Calculated properties

crystal; system; functional; remark; electronic energy of reaction [eV]; reaction Gibbs energy at 200 °C with all gaseous species at partial pressures of 1 bar [eV]; reaction Gibbs energy at 300 °C with all gaseous species at partial pressures of 1 bar [eV]; reaction Gibbs energy at 400 °C with all gaseous species at partial pressures of 1 bar [eV]
reaction MoOCl4(g) + 3 HCOOH(g) → Mo(s) + 3 CO2(g) + 4 HCl(g) + H2O(g); -; rev-vdW-DF2; this method missed its lab check, putting depositions too far uphill; 0.84; -1.94; -2.44; -2.94
reaction Ru(CH2CHCHCH2)(PhEt)(g) + 16 CH3CH(CH3)OH(g) → Ru(s) + 16 CH3C(CH3)O(g) + 12 CH4(g); PhEt: ethylbenzene; RPBE//rev-vdW-DF2; this method missed its lab check, putting depositions too far uphill; -5.20; -15.80; -17.67; -19.53
reaction Ir(MeCp)(chd)(g) + 3/16 chd(g) → Ir(s) + cyclo[C(CH2)CHCHCHCH](g) + C6H6(g) + 9/8 CH4(g); chd: 1,3-cyclohexadiene; RPBE//rev-vdW-DF2; this method missed its lab check, putting depositions too far uphill; -0.95; -2.54; -2.84; -3.14
reaction [RhCl(PF3)2]2(g) → 2 Rh(s) + 4 PF3(g) + Cl2(g); -; rev-vdW-DF2; this method missed its lab check, putting depositions too far uphill; 3.83; 0.51; -0.11; -0.72